With HSE06, we obtain for the Ca_Al–Ti_Al pair in AlN (aluminium nitride) (charge -1, spin 1/2, about Cs symmetry, nucleus: Ti with 4 N at 1.90 to 2.05 Å, part of the defect and with the most spin) a net spin on the atom (in its Voronoi cell) of 0.873 electrons, a net s spin on the atom (in its PAW sphere) of 0.007 electrons, a net p spin on the atom (in its PAW sphere) of 0.006 electrons and a net d spin on the atom (in its PAW sphere) of 0.826 electrons.
Calculations on the N_O–N_O pair in ordered Hf0.5Zr0.5O2 in Pc, #7 (polar orthorhombic phase, Hf and Zr in alternate (001) planes, charge +1, spin 1/2, on the O site with 1 Hf and 2 Zr at a mean 2.11 Å and the O site with 1 Hf and 2 Zr at a mean 2.11 Å, about C1 symmetry, nucleus: Hf with 6 O at 2.04 to 2.25 Å and 1 N at 2.34 Å, 3.18 Å from the atom with the most spin) with HSE06 yield a net spin on the atom (in its Voronoi cell) of 0.036 electrons, a net s spin on the atom (in its PAW sphere) of 0.002 electrons, a net p spin on the atom (in its PAW sphere) of 0.003 electrons and a net d spin on the atom (in its PAW sphere) of 0.027 electrons.
Calculations on the P_Si–H_i pair in 3C-carborundum (3C polytype, charge +1, spin 1/2, about C3v symmetry, nucleus: Si with 4 C at 1.86 to 1.92 Å, 2.66 Å from the atom with the most spin, mean of 3 alike) with DD-PBE0 on HSE06 geometries (remark: this charge is never the stable one) yield a net spin on the atom (in its Voronoi cell) of 0.033 electrons.
With HSE06, we obtain for the N_O–Nb_Zr pair in monoclinic zirconium oxide in P21/c, #14 (charge -1, spin 1/2, on the O site with 4 Zr at a mean 2.21 Å, about C1 symmetry, nucleus: Zr with 6 O at 2.07 to 2.31 Å and 1 N at 2.19 Å, 3.34 Å from the atom with the most spin) a net spin on the atom (in its Voronoi cell) of 0.015 electrons, a net s spin on the atom (in its PAW sphere) of 0.002 electrons and a net d spin on the atom (in its PAW sphere) of 0.011 electrons.
With r²SCAN on HSE06 geometries, we obtain for the Pd_Hf defect in monoclinic hafnium dioxide (charge +1, spin 1/2, about C1 symmetry, nucleus: Hf with 7 O at 2.04 to 2.32 Å, 2.32 Å from the atom with the most spin) a net spin on the atom (in its Voronoi cell) of -0.010 electrons.
With PBEsol on HSE06 geometries, we obtain for the P_Si–Ti_Hf pair in HfSiO4 (hafnium orthosilicate) in I41/amd, #141 (charge -2, spin 1/2, about C1 symmetry, nucleus: Hf with 8 O at 2.10 to 2.30 Å, 3.65 Å from the atom with the most spin) a net spin on the atom (in its Voronoi cell) of 0.006 electrons.
Calculations on the Se_N defect in beta-trisilicon tetranitride (charge +2, spin 1/2, on the N site with 3 Si at a mean 1.73 Å, about C3h symmetry, nucleus: Se with 3 Si at 2.25 Å, part of the defect and with the most spin) with DD-PBE0 on HSE06 geometries yield a net spin on the atom (in its Voronoi cell) of 0.533 electrons.
With HSE06, we obtain for Ga on P's site in zinc-blende GaP in F-43m (charge 0, spin 1, about C3v symmetry, nucleus: Ga with 4 Ga at 2.35 to 2.50 Å, part of the defect and with the most spin) (remark: the ground state is unsure) a net spin on the atom (in its Voronoi cell) of 0.547 electrons, a net s spin on the atom (in its PAW sphere) of -0.002 electrons, a net p spin on the atom (in its PAW sphere) of 0.467 electrons and a net d spin on the atom (in its PAW sphere) of 0.025 electrons.
Calculations on the Ag_Sn defect in cassiterite (stannic oxide) (charge 0, spin 1/2, about C2h symmetry, nucleus: Sn with 6 O at 2.06 to 2.07 Å, 5.73 Å from the atom with the most spin, mean of 4 alike) with PBEsol on HSE06 geometries yield a net spin on the atom (in its Voronoi cell) of 0.000 electrons.
With DD-PBE0 on HSE06 geometries, we obtain for the Ga_As–Zn_Ga pair in GaAs (gallium(III) arsenide) (charge 0, spin 1/2, about Cs symmetry, nucleus: Ga with 3 As at 2.42 to 2.47 Å and 1 Ga at 2.50 Å, 2.5 Å from the atom with the most spin, mean of 2 alike) (remark: probably depends on the cell's size) a net spin on the atom (in its Voronoi cell) of 0.108 electrons.
Calculations on the Ti_i defect in Si (elemental silicon) (charge 0, spin 1, about C3v symmetry, nucleus: Si with 4 Si at 2.35 to 2.36 Å, 4.52 Å from the atom with the most spin, mean of 3 alike) with DD-PBE0 on HSE06 geometries (remark: the ground state is unsure) yield a net spin on the atom (in its Voronoi cell) of 0.006 electrons.
With PBEsol on HSE06 geometries, we obtain for the Mn_Ge defect in argutite (germanium oxide) (charge 0, spin 3/2, about D2h symmetry, nucleus: Mn with 6 O at 1.88 to 1.91 Å, part of the defect and with the most spin) a net spin on the atom (in its Voronoi cell) of 2.668 electrons.